Calculations on CdHg4SeTe4 (R3m) (shear strain of +2.4% between the [11-20] and [0001] directions) with r²SCAN+rVV10 yield an energy relative to the unstrained structure of 0.648 meV atom⁻¹ and a shear stress of 0.261 GPa.